We ran GGA-PBE on MgCu2-type Ni2Y and found that its electronic DOS in a window of about ±0.2 eV centered on the Fermi energy is 0.558 states/eV per atom, its G_VRH is 51.53 GPa, its Young's modulus (Voigt–Reuss–Hill average) is 136.2 GPa, its elastic stiffness c11 is 184.1 GPa, its elastic stiffness c12 is 99.19 GPa and its elastic stiffness c44 is 58.64 GPa.

When monoclinic Cd4S2SeTe (C2/m) is calculated with GGA-PBE, the electronic DOS in a window of about ±0.2 eV centered on the Fermi energy is 0.166 states/eV per atom.